Computed values

GaAs (gallium arsenide), substitutional Bi impurity at the As site (Bi_As), 1 × 10²⁰ neutral defects per cubic centimeter / HSE06 (partly with r2SCAN force constants) + T-matrix and Boltzmann transport (remark: the same calculation in r2SCAN missed its lab check) / lattice thermal conductivity at 200 K 35.4 W/(m K) / lattice thermal conductivity at 400 K 20.2 W/(m K) / lattice thermal conductivity at 600 K 14.1 W/(m K)
ZnInGaO4 (R3m), Sn on Zn's site, ordered model, charge +2, no free-carrier scattering, 1e20 defects/cm³, averaged over directions / PBEsol (partly with r2SCAN force constants) + T-matrix and Boltzmann transport (remark: the same calculation in r2SCAN missed its lab check on dopants that give free carriers; the defect's scattering is probably a little low; the real, disordered material conducts heat much less well) / lattice thermal conductivity at 200 K 33.2 W/(m K) / lattice thermal conductivity at 400 K 14.6 W/(m K) / lattice thermal conductivity at 600 K 9.37 W/(m K)